Calculated properties

formula	space group	system	functional	result
HfTaNi₂Al₂	Cmc2₁, No. 36	partner: sapphire(0001)	r²SCAN	r2SCAN work of adhesion W_ad to α-Al₂O₃(0001) 2.97 J/m^2
Hf6CuSn2	P-62m	partner: sapphire(0001), face: (0 0 1)	r²SCAN	r2SCAN work of adhesion W_ad to α-Al₂O₃(0001) 2.92 J/m^2
Hf₆CoGe₂	P6̄2m, No. 189	partner: sapphire(0001)	r²SCAN	r2SCAN work of adhesion W_ad to α-Al₂O₃(0001) 1.91 J/m^2; wetting ratio on sapphire(0001) (r2SCAN) 0.49
Ta₂FeCoSb₂	P4̄m2, No. 115	partner: sapphire(0001), face: (1 0 1)	r²SCAN	r2SCAN work of adhesion W_ad to α-Al₂O₃(0001) 1.90 J/m^2; wetting ratio on sapphire(0001) (r2SCAN) 0.65
TaMoNiB₂	Imm2, No. 44	partner: sapphire(0001)	r²SCAN	r2SCAN work of adhesion W_ad to α-Al₂O₃(0001) 2.83 J/m^2; wetting ratio on sapphire(0001) (r2SCAN) 0.34